Calculated properties

formula  case  functional  remark  result
amorphous SiO2  reaction Si-O + NH3 → Si-NH2 + H-O of one molecule with one Si-O bond, at one 1.63 Å bond picked as typical, with the attacked Si bonded to 4 O, and the leaving O to 2 Si at an angle of 126° to the bond  PBE0-D3(BJ) on r2SCAN+rVV10 geometries  the same calculation in r2SCAN+rVV10 missed its lab check on reaction energies; a learned potential made the glass  E(product) − E(empty glass) − E(free molecule) 1.11 eV
decomposition of surface-bound CH3CCH to surface-bound CH2CCH and hydrogen adatom on Mo(111)  -  rev-vdW-DF2  not checked against measurements  ΔE of reaction with adsorbates at infinite separation -0.36 eV
surface reaction CH(ads) + O(ads) → OH(ads) + C(ads) on Co(0001)  -  RPBE//rev-vdW-DF2  not checked against measurements  ΔE of reaction with adsorbates at infinite separation 0.68 eV
the reaction SiFI3* → SiFI2* + I* on Si-terminated CoSi2(111)  -  RPBE//rev-vdW-DF2  not checked against measurements  ΔE of reaction with adsorbates at infinite separation -1.05 eV